Computed values

Q: What does PET-MAD-S 1.6 (machine-learned potential) give for TaMo2N3 in No. 155?
A: The transverse speed of sound in a polycrystal is 3.266 km/s and the elastic Debye temperature is 497.6 K.

Q: What does LDA give for Nb2W2O11 in No. 166 (remark: doubtful: it includes the strain energy of another functional's geometry)?
A: The energy of formation is -2.70 eV per atom.

Task: estimate the HSE result for Mn6Al2GaSi3 in No. 71 (remark: doubtful: it relaxed to a cell whose proportions differ from the given one's by over 8%).
Answer: density of states within about 0.4 eV of the Fermi level 0.446 states/eV per atom, spin polarisation near the Fermi level -37.21 %, largest spin moment on one atom 4.002 μB and energy of mixing from Mn2AlSi and Mn2GaSi in the I4/mmm structure 0.064 meV/atom

Task: estimate the GGA-PBEsol result for Ge4O2SBr2 in C2/m (remark: doubtful).
Answer: mean electronic relative permittivity 9.231 and long-wavelength refractive index (mean over directions) 3.038

Q: What does SevenNet-0 (machine-learned potential) give for Zn3Al in No. 12 (ε_biax = +2% in the (010) plane, all other strains zero)?
A: The lowest optical phonon at the zone centre (negative if imaginary) is 49.71 cm⁻¹.

Task: estimate the HSE result for CaRh3GaGe in No. 187.
Answer: lowest optical phonon at the zone centre (negative if imaginary) 59.20 cm⁻¹

Q: What does r²SCAN give for CaPtSe6 in P-1 (on the lattice of BaPtSe6)?
A: The lowest optical phonon at the zone centre (negative if imaginary) is -60.88 cm⁻¹.

Task: estimate the r²SCAN result for K2SnMg2Te4 in C2/m (remark: doubtful).
Answer: mean electron mass 0.59 electron masses